AgIn$_5$S$_8$ (C2); r2SCAN+rVV10; mean net atomic charge of Ag from Bader analysis: 0.39 e; mean net atomic charge of In from Bader analysis: 1.32 e; mean net atomic charge of S from Bader analysis: -0.87 e